DFT results

crystal	theory	result
Al for Ge in the film (site 5, with 3 Ti and 2 Si as neighbours) at a contact of amorphous Ti0.33(Si,Ge)0.67 on Si0.5Ge0.5, sample 3	PET-MAD (a learned potential, unrelaxed)	energy of segregation from the bulk -0.155 eV
substitutional Sb on Si site 4 (2 Ti and 3 Si neighbors) in layer 2 of the a-Ti₀.₅₀Si₀.₅₀/Si interface (sample 23)	r2SCAN (VASP, unrelaxed)	energy of segregation from the bulk -1.77 eV; change in electron Schottky barrier height -0.254 eV
antimony impurity occupying germanium site 2, surrounded by 1 Ti and 3 Ge atoms, in atomic layer 1 of the junction between Si₀.₅Ge₀.₅ and amorphous Ti₀.₅₀(Si,Ge)0.50 (sample 21)	r2SCAN (VASP, relaxed, spin orbit: False)	energy of segregation from the bulk -1.04 eV; change in electron Schottky barrier height -0.0203 eV; dopant-induced volume change 14.7 Å^3
B_i in the a-Ti₀.₅₀Si₀.₅₀ layer of a contact to Si (site 1, coordination 2 Ti + 4 Si, wide sample #8)	PET-MAD (a learned potential, unrelaxed)	energy of segregation from the bulk 0.255 eV
B for Ge in plane 1 (site 3, with 1 Ti, 2 Ge and 2 Si as neighbours) at a contact of amorphous Ti0.50(Si,Ge)0.50 on Si0.5Ge0.5, sample 17	PET-MAD (a learned potential, unrelaxed)	energy of segregation from the bulk -0.0626 eV
arsenic dopant replacing silicon at site 4 of atomic plane 4 (coordinated by 4 Si) at the interface between silicon and amorphous Ti₀.₅₀Si₀.₅₀, sample 14	PET-MAD (a learned potential, unrelaxed)	energy of segregation from the bulk 0.0203 eV
Se_Ge substitutional defect with 5 Ti, 2 Ge and 1 Si neighbours in the a-Ti₀.₅₀(Si,Ge)0.50 contact layer on Si₀.₅Ge₀.₅ (site 2 of sample 2)	PET-MAD (a learned potential, unrelaxed)	energy of segregation from the bulk -1.94 eV
substitutional Ga on Si site 2 (2 Ti and 3 Si neighbors) in layer 1 of the a-Ti₀.₅₀Si₀.₅₀/Si interface (sample 6)	r2SCAN (VASP, relaxed)	energy of segregation from the bulk -1.01 eV; change in electron Schottky barrier height 0.0511 eV; dopant-induced volume change 1.28 Å^3
S for Ge in plane 1 (site 1, with 1 Ti and 4 Ge as neighbours) at a contact of amorphous Ti0.50Ge0.50 on Ge, sample 1	r2SCAN (VASP, relaxed)	energy of segregation from the bulk -1.90 eV; change in electron Schottky barrier height -0.144 eV; dopant-induced volume change -4.73 Å^3
substitutional In on Si site 4 (1 Hf and 4 Si neighbors) in layer 2 of the a-Hf₀.₅₀Si₀.₅₀/Si interface (sample 4)	HSE06 with spin–orbit coupling	energy of segregation from the bulk -1.93 eV; change in electron Schottky barrier height 0.215 eV
As_Si on the film side of the a-Ti₀.₅₀(Si,Ge)0.50/Si₀.₅Ge₀.₅ contact (wide sample 3, site 7, neighbors: 7 Ti + 2 Ge + 1 Si)	r2SCAN (VASP, relaxed)	energy of segregation from the bulk -1.08 eV; change in electron Schottky barrier height -0.0107 eV; dopant-induced volume change 5.44 Å^3
Ga for Ge in the film (site 15, with 5 Ti, 2 Ge and 2 Si as neighbours) at a contact of amorphous Ti0.50(Si,Ge)0.50 on Si0.5Ge0.5, wide sample 4	r2SCAN (VASP, relaxed)	energy of segregation from the bulk -0.596 eV; change in electron Schottky barrier height 0.00255 eV; dopant-induced volume change -1.48 Å^3
S for Si in plane 1 (site 5, with 3 Ti and 2 Si as neighbours) at a contact of amorphous Ti0.50Si0.50 on Si, wide sample 4	HSE06 with spin–orbit coupling	energy of segregation from the bulk -2.33 eV; change in electron Schottky barrier height -0.029 eV
carbon substituted for silicon at site 1 (next to 1 Ti and 4 Si) in atomic layer 1 of wide sample 10 of an amorphous Ti₀.₅₀Si₀.₅₀ contact on silicon	r2SCAN (VASP, relaxed, cutoff ev: 520, force limit: 0.015)	energy of segregation from the bulk -0.403 eV; change in electron Schottky barrier height 0.0218 eV; dopant-induced volume change -11.4 Å^3
P for Ge in the film (site 3, with 4 Ti, 2 Ge and 1 Si as neighbours) at a contact of amorphous Ti0.50(Si,Ge)0.50 on Si0.5Ge0.5, sample 4	PET-MAD (a learned potential, unrelaxed)	energy of segregation from the bulk -0.637 eV
S for Si in plane 5 (site 4, with 4 Si as neighbours) at a contact of amorphous Ti0.50(Si,Ge)0.50 on Si0.5Ge0.5, wide sample 5	HSE06 with spin–orbit coupling	energy of segregation from the bulk -0.713 eV; change in electron Schottky barrier height -0.593 eV
indium dopant replacing silicon at site 1 of atomic plane 2 (coordinated by 4 Si) at the interface between silicon and amorphous Ti₀.₃₃Si₀.₆₇, sample 4	PET-MAD (a learned potential, unrelaxed)	energy of segregation from the bulk 0.218 eV
substitutional Sn on Si site 3 (1 Ti and 4 Si neighbors) in layer 2 of the a-Ti₀.₆₂Si₀.₃₈/Si interface (sample 1)	r2SCAN (VASP, relaxed)	energy of segregation from the bulk -0.206 eV; change in electron Schottky barrier height -0.0292 eV; dopant-induced volume change 7.68 Å^3
selenium impurity occupying silicon site 7 in plane 4, surrounded by 4 Si, at an amorphous Ti₀.₅₀Si₀.₅₀ contact on silicon (wide sample 5)	PET-MAD (a learned potential, unrelaxed)	energy of segregation from the bulk -0.12 eV
boron dopant replacing silicon at site 1 of atomic plane 4 (coordinated by 4 Si) at the interface between silicon and amorphous Co₀.₅₀Si₀.₅₀, sample 3	PET-MAD (a learned potential, unrelaxed)	energy of segregation from the bulk -0.00128 eV
P for Si in plane 4 (site 1, with 4 Si as neighbours) at a contact of amorphous Ti0.33Si0.67 on Si, sample 1	r2SCAN (VASP, relaxed, force limit: 0.01)	energy of segregation from the bulk -0.481 eV; change in electron Schottky barrier height -0.763 eV; dopant-induced volume change -1.20 Å^3
substitutional Se on Si site 4 (1 Co and 4 Si neighbors) in layer 2 of the a-Co₀.₅₀Si₀.₅₀/Si interface (sample 2)	r2SCAN (VASP, relaxed)	energy of segregation from the bulk -1.53 eV; change in electron Schottky barrier height -0.542 eV; dopant-induced volume change 8.51 Å^3
sample 2 of the junction between amorphous Zr₀.₅₀Si₀.₅₀ and the underlying Si with one Sb atom in an interstice of the film (site 2, coordination shell of 4 Zr and 5 Si)	r2SCAN (VASP, relaxed)	energy of segregation from the bulk -1.14 eV; change in electron Schottky barrier height -0.00395 eV; dopant-induced volume change 19.5 Å^3
substitutional Sn on Ge site 4, coordinated by 1 Ti, 3 Ge and 1 Si, in atomic layer 2 of the Si₀.₅Ge₀.₅/amorphous Ti₀.₃₃(Si,Ge)0.67 interface (sample 4)	HSE06 with spin–orbit coupling	energy of segregation from the bulk 0.0336 eV; change in electron Schottky barrier height -0.00443 eV
phosphorus dopant replacing silicon at site 1 of atomic plane 3 (coordinated by 4 Si) at the interface between silicon and amorphous Ni₀.₅₀Si₀.₅₀, sample 3	r2SCAN (VASP, relaxed)	energy of segregation from the bulk -0.801 eV; change in electron Schottky barrier height -0.821 eV; dopant-induced volume change -1.29 Å^3
aluminum impurity occupying silicon site 3 in plane 5, surrounded by 4 Si, at an amorphous Ti₀.₅₀Si₀.₅₀ contact on silicon (wide sample 3)	PET-MAD (a learned potential, unrelaxed)	energy of segregation from the bulk -0.1 eV
As for Si in plane 1 (site 1, with 1 Co and 3 Si as neighbours) at a contact of amorphous Co0.50Si0.50 on Si, sample 2	r2SCAN (VASP, relaxed)	energy of segregation from the bulk -0.841 eV; change in electron Schottky barrier height -0.206 eV; dopant-induced volume change 4.09 Å^3
boron dopant replacing germanium at film site 11, next to 5 Ni and 2 Ge atoms, in sample 2 of an amorphous Ni₀.₅₀Ge₀.₅₀ contact to germanium	HSE06 with spin–orbit coupling	energy of segregation from the bulk -0.405 eV; change in electron Schottky barrier height 0.0764 eV
substitutional indium on silicon site 2 of the film, surrounded by 1 Ge and 3 Si atoms, in sample 7 of an amorphous Ti₀.₅₀(Si,Ge)0.50 contact to Si₀.₅Ge₀.₅	PET-MAD (a learned potential, unrelaxed)	energy of segregation from the bulk -0.0409 eV
indium dopant replacing silicon at site 1 of atomic plane 3 (coordinated by 4 Si) at the interface between silicon and amorphous Mo₀.₃₃Si₀.₆₇, sample 3	r2SCAN (VASP, relaxed, spin orbit: False)	energy of segregation from the bulk -0.23 eV; change in electron Schottky barrier height -0.058 eV; dopant-induced volume change 2.73 Å^3